Calculated properties

Compound  Space group  Case  measured  Functional  Remark  Result
RbLaS2 (11-20) surface  R-3m  4.3 Å thick film  -  r2SCAN+D4  -  ionization potential 4.97 eV
β-SrHfS<sub>3</sub>  -  (100) surface, 10.6-Å-thick slab  -  HSE06  -  surface energy 0.61 J/m2
monoclinic FrAsSe<sub>3</sub>  No. 4  neutral point defect v<sub>Fr</sub>, 30-atom supercell  -  PBEsol  doubtful: the moment doesn't fit the electron count, so bands are partly filled on this k-mesh  net spin moment of the cell 0.662 μB; largest spin moment on one atom 0.053 μB
tetragonal ScPd<sub>2</sub>In<sub>7</sub>  No. 139  -  -  r2SCAN  -  density of states within about 0.4 eV of the Fermi level 0.325 states/eV per atom
IrInO4  P21/c  (001) surface, 5.2 Å film  -  r2SCAN  -  electron affinity 5.76 eV
rhombohedral Ti<sub>2</sub>V<sub>3</sub>Fe  No. 166  point defect Nb<sub>Ti</sub>, doped with 25% niobium  -  LDA  -  density of states within about 0.4 eV of the Fermi level 0.896 states/eV per atom
tetragonal Pt<sub>4</sub>Cu<sub>5</sub>  No. 139  (001) surface, 5.7-Å-thick slab  -  PBEsol  -  density of states within about 0.2 eV of the Fermi level 0.986 states/eV per atom
IrN2  P21/c  Nb substituting for Ir, 4.17% Nb  -  DD-RSH-CAM  -  computed widest gap near the Fermi level 0.819 eV; computed gap between filled and empty levels 0.819 eV
triclinic HgZnTe<sub>2</sub>  No. 1  point defect Bi<sub>Zn</sub> (site 1 of 3), 1 in every 6 substituted  -  r2SCAN  -  mean distance from the doped site to its 4 nearest neighbours 3.056 Å; change in volume per atom 2.146 %
tetragonal Ru<sub>4</sub>CuAl<sub>5</sub>  No. 83  -  -  r2SCAN  -  lattice constant a 6.590 Å; lattice constant c 3.047 Å; density 7.565 g/cm³; mean distance to the nearest neighbour 2.544 Å; shortest distance between two atoms 2.518 Å
monoclinic Sc<sub>5</sub>Fe  No. 12  (100) surface, 5.1-Å-thick slab  -  PET-OMat-S (machine-learned potential)  -  surface energy 0.82 J/m2
monoclinic PbCdOCl<sub>2</sub>  No. 14  -  -  PBEsol  without LO-TO splitting  highest zone-center phonon 496 cm-1
orthorhombic Ge<sub>3</sub>Si<sub>2</sub>  No. 44  neutral point defect Ge<sub>i</sub>, 30-atom supercell  Si0.4Ge0.6 (alloy, amorphous): optical gap 1.41 eV (film, hydrogenated alloy)  r2SCAN  -  computed widest gap near the Fermi level 0.463 eV; computed gap between filled and empty levels 0.000 eV
cubic NbOsSb  No. 216  neutral point defect Os<sub>Sb</sub>, 24-atom supercell  -  PBEsol  -  net spin moment of the cell 1.065 μB; largest spin moment on one atom 0.253 μB
hexagonal Cu<sub>3</sub>Al  No. 194  -  -  PBEsol  -  computed band gap 0.00 eV
tetragonal rutile SnO<sub>2</sub>  -  point defect Cu<sub>Sn</sub>, 1 in every 8 substituted  -  MACE-MPA-0 (machine-learned potential)  -  substitution energy 5.34 eV